formula & space group & case & functional & signed HSE06+SOC energy gap of the underlying bands (negative = overlap) [eV] \\
\hline
WSi$_{2}$ & C222 & - & r2SCAN's bands fitted to HSE06's (with spin-orbit coupling) & -0.15 \\
Y2Al2C3 & R-3m & temperature: 600, bands: hse06, doping: 20 & r2SCAN's bands fitted to HSE06's (with spin-orbit coupling) & 0.24 \\
Mg$_{3}$Cd$_{5}$Se$_{16}$ & R$\bar{3}$ & temperature: 600, bands: hse06, doping: 19 & r2SCAN's bands fitted to HSE06's (with spin-orbit coupling) & 1.83 \\
PtO$_{2}$ & Cmce & temperature: 600, bands: hse06, doping: 21 & r2SCAN's bands fitted to HSE06's (with spin-orbit coupling) & 3.07 \\
Sn$_{3}$Ge & Pmn2$_{1}$ & temperature: 300, bands: hse06, doping: 20 & r2SCAN's bands fitted to HSE06's (with spin-orbit coupling) & -0.07 \\
HgGeS & P2$_{1}$/m & temperature: 600, bands: hse06, doping: 20 & r2SCAN's bands fitted to HSE06's (with spin-orbit coupling) & 0.06 \\
β-Li$_{3}$N & - & temperature: 300, bands: hse06, doping: 19 & r2SCAN's bands fitted to HSE06's (with spin-orbit coupling) & 2.27 \\
LiBaYCd$_{3}$Sb$_{4}$ & P2$_{1}$/m & temperature: 600, bands: hse06, doping: 19 & r2SCAN's bands fitted to HSE06's (with spin-orbit coupling) & 0.31 \\